Calculated properties

amorphous SiO₂ with 4.1 OH/nm², reaction O-H* + HfI4 → O-HfI3* + HI at a full inhibitor layer of bis(dimethylamino)dimethylsilane (bound by SiMe2(NMe2)2 + H* → SiC4H12N* + C2H7N; 2.1 per nm²), 1.45 nm² slab cell, gas phase at 10 Pa by transition-state theory on ωB97M-V//r²SCAN+rVV10 (remark: not checked against measurements; one patch of a glass that a learned potential made; the slab has a lower form; with estimated vibrations) => log10 of the site-normalized net reaction rate in s⁻¹ at 150 °C, with competing channels neglected 3.1, log10 of the site-normalized net reaction rate in s⁻¹ at 250 °C, with competing channels neglected 2.3, log10 of the site-normalized net reaction rate in s⁻¹ at 350 °C, with competing channels neglected 1.7